r2SCAN+rVV10 gives a substrate-free HfO2 film with a thickness of 4 cation layers, cut parallel to the (011) plane of the polar Pca21 crystal (polar along c, F⁻ addition (positive face) paired with O-to-F exchange (negative face), 1 of each per cell, in-plane area 37 Å²) (remark: not checked against measurements) an average Bader charge on the cations of cation plane 1, counting from the surface with positive polarization charge of 2.62 e, an average Bader charge on the cations of cation plane 2, counting from the surface with positive polarization charge of 2.63 e, an average Bader charge on the cations of cation plane 3, counting from the surface with positive polarization charge of 2.67 e and an average Bader charge on the cations of cation plane 4, counting from the surface with positive polarization charge of 2.60 e.
r2SCAN on r2SCAN+rVV10 geometries predicts that a surface O atom (bonded to 2 Zn, and to Zr of the adsorbate; 0.2 Å below the adsorbate-free surface's top heavy atom) beside the adsorbed product of the step O-ZrCl3* + H2O → O-ZrCl2(OH)* + HCl (earlier: ZrCl4 binds at O-H and loses Cl as HCl) on amorphous InGaZnO4 surface with OH at an areal density of 6.9 nm⁻² (adsorbate coverage of 0.86 per nm²) (remark: one small patch, and a learned potential made the glass; the surface is metastable, as it has a lower form; the product may have lower forms) has a Bader charge on O in the ground state of -1.25 e and a Bader charge on core-ionised O, counting the hole's positive charge of -0.78 e.
RPBE predicts that Ni substituting for W at the Σ7 (321)[-111] symmetric tilt grain boundary in bcc W (1 Ni atom per 0.38 nm² of GB, loaded normal to the GB at 0 K, lateral dimensions fixed, 60-site bicrystal, minimum width 5.5 Å, GB spacing 13 Å, strain relative to the clean bicrystal length, tension positive) has a σnn(ε = 0%) of 5.8 GPa, a σnn(ε = 3%) of 15.4 GPa, a σnn(ε = 6%) of 23.0 GPa, a σnn(ε = 9%) of 28.4 GPa and a σnn(ε = 9.75%) of 29.2 GPa.
rev-vdW-DF2 predicts that the dissociation of adsorbed MoO2I2 into adsorbed MoO2I and I on Mo(110) (remark: it probably has a faster way to split) has a stretched Mo-I bond length in the TS geometry (bond breaking) of 3.85 Å, a ν‡ (magnitude of the imaginary frequency, fixed slab) of 38 cm⁻¹, a Bader charge on the adsorbate in the transition state (net) of -2.40 e and a ZPE(TS) − ZPE(reactant state) of -0.02 eV.